First-principles data

Zn2Sn2AsSb3 (C2) / r2SCAN / lattice parameter a: 13.86 angstrom / cell parameter along the b axis: 6.214 angstrom / cell parameter along the c axis: 6.205 angstrom
LaAuSb (P63/mmc, No. 194), As_Sb, 1 in every 12 substituted / LC-ωPBE (remark: doubtful) / computed widest gap in the density of states around EF: 2.667 eV / computed E_LUMO − E_HOMO: 2.667 eV
Ni3Fe(110) surface (P4/mmm, No. 123), 5.2 Å thick layer / PBEsol+DMFT / computed energy gap: 0.0 eV
B2 PtAl(110) surface (Pm-3m, No. 221), 8.6 Å thick layer / PBEsol / γ_surf: 1.2 J m⁻²
Ni3GeSi, (11-20) film, thickness ≈ 8 Å, indices referred to the ordered cell, V substituted for the outermost Ge / r2SCAN / total magnetic moment per atom: 0.2 μB per atom
HfNiAuAl (P-3m1, No. 164) / MACE-MPA-0 (machine-learned potential) / isotropic shear modulus μ (Hill approximation): 62.54 GPa / polycrystalline Young's modulus (Hill): 165.5 GPa / elastic stiffness c11: 248.7 GPa / elastic stiffness c12: 122.8 GPa / elastic stiffness c13: 109.7 GPa / elastic stiffness c33: 226.1 GPa
CdSiSbAs (I212121, No. 24) / PET-OMat-S+D3(BJ) (machine-learned potential) / elastic-constant Debye temperature TD: 244.2 K
Pd2AuSn4(110) surface (C2/m, No. 12), 3.7 Å thick layer / SG4 (remark: doubtful: it includes the strain energy of another functional's geometry) / γ_surf: 0.8 J m⁻²
BaBi2O6(10-11) surface (P-31m, No. 162), 11.1 Å thick layer / LDA / ionization potential: 6.9 eV
ordered Mg0.25Cd0.25Zn0.5O (I-4, No. 82), As_O, 1 in every 16 substituted / HISS / computed E_LUMO − E_HOMO: 0.000 eV
GaAl5N6 (Amm2, No. 38), neutral V_Al (site 3 of 5), cell size N_atoms = 48 / PBEsol / average outward relaxation of the first-neighbor shell around the defect: 0.183 angstrom / max. displacement of host atoms: 0.248 angstrom
Pt3Sn4 (C2/m), (110) surface, 8.0 Å film / HSE06 / computed energy gap: 0.0 eV